Simulation summary

[r2SCAN] 4H-SiC (P63mc), Ge on Si's site next to Mg on Si's site, on the hexagonal site of Si and the quasi-cubic site of Si, net spin 2 μB at charge 0 and 1 μB at charge -1 (remark: the pair isn't bound at some charges; such energies were too low in their lab check): vertical emission energy if radiative (electron capture at charge 0) = 1.95 eV, vertical photoionization energy (electron release from charge -1) = 2.35 eV, vertical emission energy if radiative (hole capture at charge -1) = 0.25 eV, vertical photoionization energy (hole release from charge 0) = 0.65 eV
[HISS] quartz (SiO₂) (P3₂21, #154), complex formed by carbon substituting for silicon and hydrogen at an interstitial site, net spin 1 μB at charge 0 and 0 μB at charge -1, in a metastable form at charge 0 (remark: one charge is never the lowest (negative U); such values missed their lab check): vertical emission energy if radiative (electron capture at charge 0) = 0.41 eV, vertical photoionization energy (electron release from charge -1) = 6.17 eV, vertical emission energy if radiative (hole capture at charge -1) = 2.80 eV, vertical photoionization energy (hole release from charge 0) = 8.57 eV
[DD-r²SCAN] alpha-Al₂O₃, nitrogen at an interstitial site, net spin 0 μB at charge +3 and 1 μB at charge +2 (remark: the same atoms are lower as another defect; such values missed their lab check): vertical emission energy if radiative (electron capture at charge +3) = 1.61 eV, vertical photoionization energy (hole release from charge +3) = 8.54 eV
[DD-r²SCAN] monoclinic HfO2 (P21/c), Y on Hf's site next to a vacancy of O, on the O site with 3 Hf neighbours at a mean 2.08 Å, net spin 0 μB at charge -1 and 1 μB at charge -2 (remark: the pair isn't bound at some charges; the host also self-traps holes; such values missed their lab check): vertical emission energy if radiative (hole capture at charge -2) = 5.22 eV
[HISS] anatase TiO2 (I41/amd), N on O's site, net spin 0 μB at charge +5 and 1 μB at charge +4 (remark: it has rearranged away from the named sites; one charge is never the lowest (negative U); an unsure charge correction; the host also self-traps holes; such values missed their lab check): vertical emission energy if radiative (hole capture at charge +4) = 0.97 eV, vertical photoionization energy (hole release from charge +5) = 4.37 eV
[r2SCAN] antiferrodistortive SrTiO₃, copper substituting for titanium, net spin 1 μB at charge +2 and 0 μB at charge +1 (remark: depends on the cell's size; may include a distortion of the host itself; such energies were too low in their lab check): vertical emission energy if radiative (electron capture at charge +2) = 1.30 eV, vertical photoionization energy (hole release from charge +2) = 1.00 eV
[r2SCAN] alpha-quartz GeO₂ (P3₁21, #152), magnesium substituting for germanium, net spin 1 μB at charge -1 and 0 μB at charge -2 (remark: such energies were too low in their lab check): vertical emission energy if radiative (electron capture at charge -1) = 1.13 eV, vertical photoionization energy (electron release from charge -2) = 2.72 eV, vertical emission energy if radiative (hole capture at charge -2) = 1.50 eV, vertical photoionization energy (hole release from charge -1) = 3.08 eV
[HSE06] hexagonal La2O3 (P-3m1), C on La's site, net spin 1 μB at charge -2 and 2 μB at charge -3, in a metastable form at charge -2 (remark: one charge is never the lowest (negative U); the same atoms are lower as another defect; such energies were too low in their lab check): vertical emission energy if radiative (electron capture at charge -2) = 0.53 eV, vertical photoionization energy (electron release from charge -3) = 3.05 eV
[HSE06] monoclinic ZrO2 (P21/c), La on Zr's site, net spin 1 μB at charge 0 and 0 μB at charge -1 (remark: the same atoms are lower as another defect; such energies were too low in their lab check): vertical emission energy if radiative (electron capture at charge 0) = 2.94 eV
[HISS] wurtzite GaN, complex formed by iron substituting for gallium and indium substituting for gallium, net spin 4 μB at charge +1 and 5 μB at charge 0 (remark: such values missed their lab check): vertical emission energy if radiative (electron capture at charge +1) = 3.56 eV, vertical photoionization energy (hole release from charge +1) = 0.50 eV
[HSE06] 2H-WSe₂, titanium substituting for tungsten, net spin 0 μB at charge 0 and 1 μB at charge -1 (remark: the spin is unsure; such energies were too low in their lab check): vertical emission energy if radiative (electron capture at charge 0) = 1.26 eV, vertical photoionization energy (electron release from charge -1) = 1.30 eV, vertical emission energy if radiative (hole capture at charge -1) = 0.14 eV, vertical photoionization energy (hole release from charge 0) = 0.18 eV
[r2SCAN] cubic diamond (C), substitutional sulfur, net spin 0 μB at charge +2 and 1 μB at charge +1 (remark: such energies were too low in their lab check): vertical emission energy if radiative (electron capture at charge +2) = 2.09 eV, vertical photoionization energy (electron release from charge +1) = 2.97 eV, vertical emission energy if radiative (hole capture at charge +1) = 1.39 eV, vertical photoionization energy (hole release from charge +2) = 2.27 eV